monoclinic Ra5SnI5 (C2/m, monoclinic) by r2SCAN+rVV10 => nearest-neighbour Ra–Sn distance 3.43 Å, nearest-neighbour Ra–I distance 3.58 Å
tetragonal Ba2FeInO6 (P4/mmm, tetragonal) by r2SCAN+U => nearest-neighbour Fe–O distance 1.82 Å, nearest-neighbour In–O distance 2.05 Å, nearest-neighbour Ba–O distance 2.85 Å
monoclinic TlPbCuBr4 (P21/m, monoclinic) by r2SCAN+rVV10 => nearest-neighbour Cu–Br distance 2.41 Å, nearest-neighbour Pb–Br distance 2.99 Å, nearest-neighbour Tl–Br distance 3.21 Å
orthorhombic C6H7BrO3 (P212121, orthorhombic) by r2SCAN+rVV10 => nearest-neighbour H–O distance 0.99 Å, nearest-neighbour C–H distance 1.08 Å, closest C–C contact distance 1.33 Å, nearest-neighbour C–O distance 1.42 Å, nearest-neighbour C–Br distance 1.91 Å
CrPaO5 (C2) by r2SCAN => nearest-neighbour Cr–O distance 1.73 Å, nearest-neighbour Pa–O distance 2.14 Å
monoclinic BaSrCrAmO6 (C2/c, monoclinic) by r2SCAN+U => nearest-neighbour Cr–O distance 1.99 Å, nearest-neighbour Am–O distance 2.13 Å, nearest-neighbour Sr–O distance 2.62 Å, nearest-neighbour Ba–O distance 2.75 Å
orthorhombic PuOsB4 (Cmmm, orthorhombic) by r2SCAN => closest B–B contact distance 1.74 Å, nearest-neighbour Os–B distance 2.26 Å, nearest-neighbour Pu–B distance 2.65 Å
C10H12ClN3O3S (Cc) by r2SCAN+rVV10 => nearest-neighbour H–N distance 1.04 Å, nearest-neighbour C–H distance 1.08 Å, nearest-neighbour C–N distance 1.32 Å, nearest-neighbour C–O distance 1.35 Å, closest C–C contact distance 1.36 Å, nearest-neighbour O–S distance 1.44 Å
triclinic BaAg2VSeS3 (P1, triclinic) by r2SCAN => nearest-neighbour V–S distance 2.20 Å, nearest-neighbour V–Se distance 2.38 Å, nearest-neighbour Ag–S distance 2.45 Å, nearest-neighbour Ba–S distance 3.27 Å
Y2Rh5Zn2Sb (P4/mbm) by r2SCAN => nearest-neighbour Rh–Zn distance 2.47 Å, nearest-neighbour Rh–Sb distance 2.76 Å, nearest-neighbour Y–Zn distance 2.76 Å
tetragonal MnPd4Zn5 (P4/mmm, tetragonal) by r2SCAN => nearest-neighbour Pd–Zn distance 2.61 Å, nearest-neighbour Mn–Zn distance 2.65 Å
tetragonal Ba4Sr5 (I4/mmm, tetragonal) by r2SCAN => closest Sr–Sr contact distance 4.38 Å, nearest-neighbour Ba–Sr distance 4.39 Å
rhombohedral Rb4KF6 (R-3c, rhombohedral) by r2SCAN => nearest-neighbour K–F distance 2.54 Å, nearest-neighbour Rb–F distance 2.78 Å
tetragonal ordered Zr0.25Ti0.75Pd3 (P4/mmm, tetragonal) by r2SCAN => nearest-neighbour Ti–Pd distance 2.74 Å, closest Pd–Pd contact distance 2.75 Å, nearest-neighbour Zr–Pd distance 2.77 Å
VMnP (Pnma) by r2SCAN => nearest-neighbour Mn–P distance 2.27 Å, nearest-neighbour V–P distance 2.44 Å
orthorhombic Ba4AlSi3 (Pmm2, orthorhombic) by r2SCAN => closest Si–Si contact distance 2.53 Å, nearest-neighbour Al–Si distance 2.56 Å, nearest-neighbour Ba–Si distance 3.44 Å, nearest-neighbour Ba–Al distance 3.50 Å
tetragonal BaMn2Am2O7 (I4/mmm, tetragonal) by r2SCAN+U => nearest-neighbour Mn–O distance 1.96 Å, nearest-neighbour Am–O distance 2.30 Å, nearest-neighbour Ba–O distance 2.76 Å
tetragonal FrRb2SiF7 (P4/mbm, tetragonal) by r2SCAN => nearest-neighbour Si–F distance 1.69 Å, nearest-neighbour Rb–F distance 2.89 Å, nearest-neighbour Fr–F distance 2.94 Å
tetragonal Ba2CuGa7 (P4mm, tetragonal) by r2SCAN => nearest-neighbour Cu–Ga distance 2.55 Å, closest Ga–Ga contact distance 2.65 Å, nearest-neighbour Ba–Ga distance 3.37 Å
orthorhombic NiPt6Al (Fmmm, orthorhombic) by r2SCAN => nearest-neighbour Ni–Pt distance 2.67 Å, nearest-neighbour Pt–Al distance 2.67 Å, closest Pt–Pt contact distance 2.70 Å
BaSrNi2P2 (P-3m1) by r2SCAN => nearest-neighbour Ni–P distance 2.27 Å, nearest-neighbour Sr–P distance 3.18 Å, nearest-neighbour Ba–Ni distance 3.32 Å
orthorhombic Pt3In2As (Cmcm, orthorhombic) by r2SCAN => nearest-neighbour Pt–As distance 2.54 Å, nearest-neighbour Pt–In distance 2.76 Å
tetragonal CaScS2F (P4/nmm, tetragonal) by r2SCAN => nearest-neighbour Ca–F distance 2.31 Å, nearest-neighbour Sc–S distance 2.33 Å
orthorhombic PaNH2 (Pmmn, orthorhombic) by r2SCAN => closest H–H contact distance 1.97 Å, nearest-neighbour Pa–H distance 2.25 Å, nearest-neighbour Pa–N distance 2.31 Å